DFT results

Calculations on surface decomposition of SiHCl2* to SiHCl* + Cl* on the Si termination of TiSi2(111) in the C54 phase with rev-vdW-DF2 yield a transition-state Cl–Si bond length for the bond being broken of 2.88 angstrom, an imaginary frequency of the transition state (magnitude, rigid slab) of 49 cm^-1, a q_Bader(ads) at the TS of -0.77 e and a ZPE difference between transition state and initial state of -0.02 eV.
Calculations on Ce-substituted HfO2 (monoclinic, P21/c) with a Ce cation fraction of 6.25% (clamped to the polar phase's (111) plane at +3% biaxial strain, in its own lowest orientation, one quasi-random Hf30Ce2O64 cell) with r2SCAN+rVV10 yield an effective coordination number of Ce of 6.6, an average bond distance of Ce to its bonded neighbors of 2.252 angstrom, an effective coordination number of Hf of 6.7, an average bond distance of Hf to its bonded neighbors of 2.132 angstrom, an effective coordination number of O of 3.4 and an average bond distance of O to its bonded neighbors of 2.136 angstrom.
With r2SCAN+rVV10, we obtain for monolayer MoS2 with F_S substitutions at a density of 8.6 nm⁻² (1.40 nm² cell) (remark: a rebuilt layer, which a real surface needn't reach) a back bonds broken per computational cell of 4.
Calculations on gaseous SiF4(SMe2) with PBE0-D3(BJ) yield an interatomic distance between the central silicon atom and the fluorine atom of the ligand of 1.563 angstrom, an interatomic distance between the central silicon atom and the sulfur atom of the ligand of 3.284 angstrom, an IAO net atomic charge on the central silicon atom of 2.12 e and a net atomic charge of the central silicon atom by Bader partitioning of 3.34 e.
With DFT-r2SCAN, we obtain for an O atom (bonded to 1 In, 1 Ga and 1 Zn; 3.62 Å from the defect) at interstitial H (charge +1; as a hydroxyl; nearest metals Zn at 2.5 Å, In at 2.5 Å, Ga at 2.5 Å, Zn at 2.6 Å and In at 2.7 Å) in amorphous oxide with a metal composition of In:Ga:Zn = 1:3:2 (remark: such values missed their lab check; a learned potential made the glass) a ¹⁷O quadrupolar coupling constant C_Q of -2.19 MHz and a ηQ of 0.81.
Calculations on a parallel-aligned MoSe2 bilayer undergoing in-plane interlayer translation from AbA BcB to AbA CaC registry (at -4% biaxial strain, sites lettered from the bottom, anions in capitals) with DFT (LDA) (remark: not checked against measurements) yield a single-layer 2D elastic constant C11 of 169.9 N/m and a single-layer 2D elastic constant C12 of 32.4 N/m.
Calculations on β-WB in Cmcm (r2SCAN structure, axes c < a < b) with DFT-r2SCAN yield a Sharvin conductance per unit area through the (111) plane of 1.05 ×10¹⁵ S/m².
Calculations on zinc blende AlN with B on 8.33% of the cation sites (stress-free, one quasi-random Al44B4N48 cell) with HSE06 on r2SCAN+rVV10 geometries (remark: not checked against measurements) yield a valence band offset relative to the wurtzite phase (anion-aligned) of -0.12 eV and a shift of the conduction band minimum from its wurtzite-phase value, referenced to the anions of -1.39 eV.